| formula | space group | system | functional | defect formation energy [eV] |
|---|---|---|---|---|
| Ta3W13 | Amm2 | neutral tungsten vacancy (V_W) (site 1 of 7), supercell of 32 atoms, under tantalum-rich conditions | DFT (PBEsol) | 3.95 |